First-principles data

r2SCAN predicts that BaFe4Sb12 in Im-3 has a density of 7.63 g/cm³, an energy above competing phases of 49 meV/atom, a cohesive energy of 3.13 eV/atom and a states at Fermi level of 0.33 per eV per atom.

r2SCAN gives zinc fluoroberyllate in #63 a density of 3.81 g/cm³, an energy above competing phases of 34 meV/atom and a cohesive energy of 4.48 eV/atom.

HSEsol predicts that Cd26NaSe26I in #216 has a density of 5.56 g/cm³.

r2SCAN gives Re4Cr4Mo4Si23 in #5 a density of 7.33 g/cm³, an energy above competing phases of 62 meV/atom and a cohesive energy of 5.29 eV/atom.

r2SCAN gives CuLi2SiS4 in #31 a density of 2.55 g/cm³, an energy above competing phases of 69 meV/atom and a cohesive energy of 3.86 eV/atom.

r2SCAN predicts that BeTiN2 in Pna21 has a density of 3.65 g/cm³ and a cohesive energy of 5.92 eV/atom.

r2SCAN+rVV10 gives W6VFeSe16 in #25 a density of 8.30 g/cm³, a cohesive energy of 4.87 eV/atom and a states at Fermi level of 0.108 per eV per atom.

r2SCAN predicts that La3ThO6I in C2/m has a density of 6.36 g/cm³, an energy above competing phases of 25 meV/atom and a cohesive energy of 6.91 eV/atom.

r2SCAN+rVV10 gives Ca3HgTe3Se in Pm-3m a density of 5.46 g/cm³, an energy above competing phases of 93 meV/atom, a cohesive energy of 3.69 eV/atom and a states at Fermi level of 0.17 per eV per atom.

rev-vdW-DF2 gives SrTl2O2 in #194 a density of 8.40 g/cm³ and an energy above competing phases of 48 meV/atom.

r2SCAN predicts that BeTm2O4 in #62 has a density of 7.88 g/cm³ and an energy above competing phases of 31 meV/atom.

r2SCAN gives La3BiO3 in Pnnm a density of 7.11 g/cm³, an energy above competing phases of -11 meV/atom and a cohesive energy of 6.25 eV/atom.

r2SCAN gives indium(II) selenide in #58 a density of 5.81 g/cm³, an energy above competing phases of 36 meV/atom and a cohesive energy of 3.11 eV/atom. In the lab, InSe (phase not stated) shows a density of 5.55 g/cm³.

r2SCAN predicts that CaCu5V2O12 in P2 has a density of 5.49 g/cm³, an energy above competing phases of 85 meV/atom, a cohesive energy of 4.82 eV/atom and a states at Fermi level of 0.19 per eV per atom.

r2SCAN+U gives VTiO4 in #109 a density of 4.45 g/cm³.

rev-vdW-DF2 predicts that Ti5Hg3Br10 in #11 has a density of 6.18 g/cm³ and an energy above competing phases of 8 meV/atom.

r2SCAN gives pyrochlore-type lanthanum zirconium oxide a density of 6.01 g/cm³, an energy above competing phases of -56 meV/atom and a cohesive energy of 7.35 eV/atom. In experiments on it, the density is 6.05 g/cm³.

r2SCAN predicts that TaMgCN in #123 has a density of 9.10 g/cm³, an energy above competing phases of 126 meV/atom, a cohesive energy of 6.28 eV/atom and a states at Fermi level of 0.06 per eV per atom.

r2SCAN gives Ga2Sc6N in #225 a density of 4.16 g/cm³, an energy above competing phases of 67 meV/atom, a cohesive energy of 4.68 eV/atom and a states at Fermi level of 0.88 per eV per atom.

r2SCAN predicts that Mo3ScN6 in #193 has a density of 6.81 g/cm³, an energy above competing phases of -58 meV/atom and a cohesive energy of 5.87 eV/atom.

r2SCAN+rVV10 gives Ge3Te4 in R-3m a density of 6.34 g/cm³, an energy above competing phases of 29 meV/atom, a cohesive energy of 3.20 eV/atom and a states at Fermi level of 0.61 per eV per atom.

r2SCAN+rVV10 predicts that CsSe3S3 in C2/c has a density of 3.56 g/cm³, an energy above competing phases of 40 meV/atom and a cohesive energy of 2.94 eV/atom.

r2SCAN+U+rVV10 predicts that copper(I) perrhenate in #63 has a density of 6.50 g/cm³ and an energy above competing phases of 26 meV/atom. When CuReO4 (phase not stated) is measured, the density is 5.7 g/cm³.

r2SCAN+rVV10 gives Th4Ga4Na2N5 in #164 a density of 7.24 g/cm³, an energy above competing phases of 212 meV/atom, a cohesive energy of 5.26 eV/atom and a states at Fermi level of 0.32 per eV per atom.